{"formula": "Pb3Sn2S3Se2", "sg": "I4mm, No. 107", "case": "(110) surface, film thickness 5.9 Å", "xc": "GAM", "remark": "doubtful: it includes the strain energy of another functional's geometry", "γ_surf [J m⁻²]": 0.05}
{"formula": "TaMo2CN2", "sg": "P-6m2, No. 187", "case": "(11-20) surface, film thickness 7.2 Å", "xc": "SevenNet-0 (machine-learned potential)", "γ_surf [J m⁻²]": 1.96}
{"formula": "Ir2PdNi", "sg": "R-3m, No. 166", "case": "(11-20) surface, film thickness 5.4 Å", "xc": "r²SCAN", "γ_surf [J m⁻²]": 2.59}
{"formula": "Ta2WSi2", "sg": "P4/mbm, No. 127", "case": "(101) surface, film thickness 12.4 Å", "xc": "r2SCAN+SOC", "remark": "doubtful: it includes the strain energy of another functional's geometry", "γ_surf [J m⁻²]": 2.52}
{"formula": "YZnRhGe2", "sg": "I-4m2", "case": "(100) surface, 4.0 Å film", "xc": "HSE06", "remark": "doubtful: it includes the strain energy of another functional's geometry", "γ_surf [J m⁻²]": 1.30}
{"formula": "VMo11", "sg": "Immm, No. 71", "case": "(001) surface, film thickness 19.8 Å", "xc": "PET-MAD-S 1.6 (machine-learned potential)", "γ_surf [J m⁻²]": 2.97}
{"formula": "AgCu4Al3", "sg": "P3m1, No. 156", "case": "(11-20) surface, film thickness 6.8 Å", "xc": "vdW-DF2", "remark": "doubtful: it includes the strain energy of another functional's geometry", "γ_surf [J m⁻²]": 0.79}
{"formula": "BaIrP", "sg": "Cmce, No. 64", "case": "(010) surface, film thickness 7.7 Å", "xc": "r2SCAN+rVV10", "γ_surf [J m⁻²]": 1.54}